First-principles data

formula	symmetry	system	functional	remark	highest Γ-point phonon frequency [1/cm]
gallium vanadate	I4$_{1}$/amd, #141	constrained to the ScVO$_{4}$ lattice	GGA-PBEsol	without LO-TO splitting	829
Al$_{3}$PAs$_{2}$	Pmm2, #25	-	r²SCAN	without LO-TO splitting	436
RhPt$_{2}$Mo$_{4}$Nb	P$\bar{4}$m2, #115	-	MACE-MPA-0 (machine-learned potential)	without LO-TO splitting	187
NiRu$_{2}$	P$\bar{6}$2m, #189	-	GGA-PBEsol	without LO-TO splitting	273
Al$_{3}$CoY$_{3}$Si$_{2}$	P$\bar{6}$2m, #189	-	SG4	without LO-TO splitting	346
InMn$_{2}$Hf$_{3}$	Cmmm, #65	-	HSE	doubtful: a missing or small moment may come from starting with too little spin, or none; without LO-TO splitting	242
MoAs	P4/nmm	on the lattice of MoSi	GGA-PBEsol	without LO-TO splitting	306
TiSeTe	P$\bar{3}$m1, #164	-	HSE06+D3(BJ)	without LO-TO splitting	338
ordered Mg$_{0.6}$Zn$_{0.4}$O	C2/m, #12	-	r²SCAN	without LO-TO splitting	573
Al$_{3}$Fe$_{2}$Ca	P4/mmm, #123	+3.38% shear, axes [110] and [001]	r²SCAN	without LO-TO splitting	367
L10 FePt	P4/mmm	-	MACE-MPA-0 (machine-learned potential)	without LO-TO splitting	198
BiRhTi	F$\bar{4}$3m, #216	-	PET-OMat-S (machine-learned potential)	without LO-TO splitting	200
CdHgS2	C2	+1.2% biaxial strain in the (010) plane	r²SCAN	without LO-TO splitting	327
Rb2KTeH	No. 123	+3% uniaxial deformation along [100], cell otherwise fixed	SG4	without LO-TO splitting	684
ordered Si$_{1.5}$Ge$_{1.5}$N$_{4}$	R$\bar{3}$m, #166	constrained to the Zr$_{3}$Si$_{3}$N$_{8}$ lattice	MACE-MPA-0 (machine-learned potential)	without LO-TO splitting	687
AlMg$_{2}$NaS$_{4}$	I$\bar{4}$2m, #121	(100) plane strained biaxially by -2.4%	r2SCAN+D3(BJ)	without LO-TO splitting	465